Computed values

AlCaRh (Pbcm, no. 57) was studied in r2SCAN, where its crystal density equals 4.66 g/cc, its energy above the convex hull of competing phases equals 55 meV atom⁻¹, its cohesive energy Ec equals 4.43 eV atom⁻¹ and its total DOS at the Fermi energy equals 0.52 per eV per atom. FeGa2Hf6 (P-62m, no. 189) was studied in r2SCAN, where its crystal density equals 12.19 g/cc, its energy above the convex hull of competing phases equals 33 meV atom⁻¹, its cohesive energy Ec equals 5.71 eV atom⁻¹ and its total DOS at the Fermi energy equals 1.00 per eV per atom. Within r2SCAN+rVV10, GeLaNi2Sb (P4/nmm, no. 129) is found to have a crystal density of 8.16 g/cc, an energy above the convex hull of competing phases of -3 meV atom⁻¹, a cohesive energy Ec of 4.96 eV atom⁻¹ and a total DOS at the Fermi energy of 0.44 per eV per atom. Within r2SCAN+D4, CdSb4Te7 (P-3m1, no. 164) is found to have a crystal density of 6.41 g/cc and an energy above the convex hull of competing phases of 13 meV atom⁻¹. Ru3YZr2 (P4/mmm, no. 123) was studied in r2SCAN, where its crystal density equals 8.80 g/cc, its energy above the convex hull of competing phases equals -6 meV atom⁻¹, its cohesive energy Ec equals 6.35 eV atom⁻¹ and its total DOS at the Fermi energy equals 0.31 per eV per atom. Within r2SCAN, O6Sr4Zr (R-3c, no. 167) is found to have a crystal density of 5.15 g/cc, an energy above the convex hull of competing phases of 66 meV atom⁻¹ and a cohesive energy Ec of 5.91 eV atom⁻¹. As measured, CdP4 (P21/c) has a density of 3.9 g/cm³ (monoclinic). Within r2SCAN, CdP4 (P21/c, no. 14) is found to have a crystal density of 3.80 g/cc and a cohesive energy Ec of 3.07 eV atom⁻¹. When BiSe (P-3m1) is measured, the density is 8.4 g/cm³ (hexagonal). Within r2SCAN+rVV10, nevskite (BiSe) (P-3m1, no. 164) is found to have a crystal density of 7.96 g/cc, an energy above the convex hull of competing phases of 5 meV atom⁻¹, a cohesive energy Ec of 2.98 eV atom⁻¹ and a total DOS at the Fermi energy of 0.06 per eV per atom. Dy3Mg8 (R-3m) was studied in r2SCAN, where its crystal density equals 4.18 g/cc, its energy above the convex hull of competing phases equals 19 meV atom⁻¹ and its total DOS at the Fermi energy equals 0.48 per eV per atom. NaP (P212121, no. 19) was studied in r2SCAN+rVV10, where its crystal density equals 2.16 g/cc, its energy above the convex hull of competing phases equals 6 meV atom⁻¹ and its cohesive energy Ec equals 2.86 eV atom⁻¹. Within r2SCAN, In2O7Zn4 (P63/mmc, no. 194) is found to have a crystal density of 6.11 g/cc, an energy above the convex hull of competing phases of 79 meV atom⁻¹ and a cohesive energy Ec of 3.99 eV atom⁻¹. CrP2O7 (P21) was studied in r2SCAN+U, where its crystal density equals 3.04 g/cc and its energy above the convex hull of competing phases equals 24 meV atom⁻¹. Within r2SCAN, AuRhTa6 (Pm-3, no. 200) is found to have a crystal density of 16.62 g/cc, an energy above the convex hull of competing phases of 27 meV atom⁻¹, a cohesive energy Ec of 7.29 eV atom⁻¹ and a total DOS at the Fermi energy of 0.79 per eV per atom. Sc2RhGa (Fm-3m) was studied in r2SCAN, where its crystal density equals 6.17 g/cc, its energy above the convex hull of competing phases equals 61 meV atom⁻¹, its cohesive energy Ec equals 4.90 eV atom⁻¹ and its total DOS at the Fermi energy equals 0.50 per eV per atom. In experiments on Ag2HgGeS4 (orthorhombic), the density is 5.629 g/cm³ (calculated from X-ray cell). Ag2HgGeS4 (Pc) was studied in r2SCAN, where its crystal density equals 5.53 g/cc, its energy above the convex hull of competing phases equals -9 meV atom⁻¹ and its cohesive energy Ec equals 3.02 eV atom⁻¹. Th5CSb3 (P63/mcm) was studied in r2SCAN, where its crystal density equals 10.50 g/cc, its energy above the convex hull of competing phases equals -71 meV atom⁻¹, its cohesive energy Ec equals 5.91 eV atom⁻¹ and its total DOS at the Fermi energy equals 0.56 per eV per atom. Within r2SCAN, KLiSi2O5 (P21) is found to have a crystal density of 2.57 g/cc, an energy above the convex hull of competing phases of -15 meV atom⁻¹ and a cohesive energy Ec of 5.69 eV atom⁻¹. Within r2SCAN, Tc3Co4Ge (I4/mmm) is found to have a crystal density of 9.98 g/cc, an energy above the convex hull of competing phases of 156 meV atom⁻¹, a cohesive energy Ec of 5.07 eV atom⁻¹ and a total DOS at the Fermi energy of 0.40 per eV per atom. Within r2SCAN+rVV10, As2MgSn2 (R-3m, no. 166) is found to have a crystal density of 5.76 g/cc, an energy above the convex hull of competing phases of 38 meV atom⁻¹, a cohesive energy Ec of 3.26 eV atom⁻¹ and a total DOS at the Fermi energy of 0.22 per eV per atom. RhY (Cmcm, no. 63) was studied in r2SCAN+rVV10, where its crystal density equals 7.66 g/cc, its energy above the convex hull of competing phases equals 78 meV atom⁻¹, its cohesive energy Ec equals 5.87 eV atom⁻¹ and its total DOS at the Fermi energy equals 0.18 per eV per atom. Within r2SCAN, NiAs-type CuSn (P63/mmc, no. 194) is found to have a crystal density of 8.14 g/cc, an energy above the convex hull of competing phases of 10 meV atom⁻¹, a cohesive energy Ec of 3.54 eV atom⁻¹ and a total DOS at the Fermi energy of 0.31 per eV per atom. When Ga2O4Zn (Fd-3m) is measured, the density is 6.1544 g/cm³. Within r2SCAN+rVV10, spinel Ga2O4Zn is found to have a crystal density of 6.23 g/cc, an energy above the convex hull of competing phases of -61 meV atom⁻¹ and a cohesive energy Ec of 4.81 eV atom⁻¹. Cu2Al2Te3Se (C2) was studied in r2SCAN, where its crystal density equals 5.16 g/cc, its energy above the convex hull of competing phases equals 14 meV atom⁻¹ and its cohesive energy Ec equals 3.53 eV atom⁻¹. Within r2SCAN, BBrO3Pb2 (P321, no. 150) is found to have a crystal density of 6.27 g/cc, an energy above the convex hull of competing phases of -23 meV atom⁻¹ and a cohesive energy Ec of 4.88 eV atom⁻¹.